compound; space group; functional; remark; result
CaAl2Te4; No. 97; PBEsol; -; "hole mass (harmonic mean over directions) 0.273 m_e; shear modulus (Hill average) 16.30 GPa; Young's modulus (Hill average) 41.54 GPa; elastic constant C11 38.67 GPa; elastic constant C12 26.50 GPa"
Hf2Sn3S10; P-3m1; optB86b-vdW; -; hole mass (harmonic mean over directions) 1.015 m_e
NaScOsH6; No. 216; r2SCAN; -; hole mass (harmonic mean over directions) 4.994 m_e
ZrTi2Se3H3I3; Cm; r²SCAN+D3(BJ); -; "hole mass (harmonic mean over directions) 1.103 m_e; highest zone-centre vibration of the computed cell 1080 cm⁻¹; energy of mixing from ZrSeHI and TiSeHI in the R3m structure 10.86 meV/atom"
Sr2Si2AsP3; No. 5; HSE06; -; "hole mass (harmonic mean over directions) 0.373 m_e; energy of mixing from SrSiAs2 and SrSiP2 in the I-42d structure 1.730 meV/atom"
Ga4PAs2Sb; No. 82; r²SCAN+rVV10+SOC; -; hole mass (harmonic mean over directions) 0.113 m_e
Sr4CdPbP2As2; No. 6; PBEsol; -; hole mass (harmonic mean over directions) 0.254 m_e
Zr2N2O; I4/mmm; TM; doubtful; hole mass (harmonic mean over directions) 0.761 m_e